Computed values

Compound & Space group & System & Method & Remark & Result \\
\hline
NiIr2 & I4/mmm & (001) face, thickness t = 16.2 Å & r²SCAN & - & electronic density of states near the Fermi level (within about 0.2 eV) 1.289 states/eV per atom \\
Hf2BN & Cmcm & (001) face, thickness t = 9.5 Å & HSE & - & electronic density of states near the Fermi level (within about 0.2 eV) 0.350 states/eV per atom \\
PdZrWSe6 & Cm & sheet, 2 layers & rVV10 & - & electronic density of states near the Fermi level (within about 0.2 eV) 0.286 states/eV per atom \\
NiIr8 & I4/mmm & (110) face, thickness t = 11.4 Å & DFT-LDA & - & electronic density of states near the Fermi level (within about 0.2 eV) 1.271 states/eV per atom \\
CoCrP2 & P21/m & (010) surface, 6.1 Å film & HSE & - & electronic density of states near the Fermi level (within about 0.2 eV) 0.201 states/eV per atom; electron spin polarization in an energy window around E_F 42.39 %; largest atomic spin magnetic moment 2.802 μ_B \\
PtPdCaGe2 & I-4m2 & (100) face, thickness t = 8.6 Å & r2SCAN+SOC & - & electronic density of states near the Fermi level (within about 0.2 eV) 0.480 states/eV per atom \\
Au3Zr2Mg & - & (101) surface slab, ~12 Å slab cut parallel to {301} of the tetragonal parent structure, with Hg occupying the outermost Au sites & optPBE-vdW & - & electronic density of states near the Fermi level (within about 0.2 eV) 0.822 states/eV per atom \\
GaMg & P-6m2 & (11-20) face, thickness t = 6.3 Å & rev-vdW-DF2 & doubtful & electronic density of states near the Fermi level (within about 0.2 eV) 0.417 states/eV per atom \\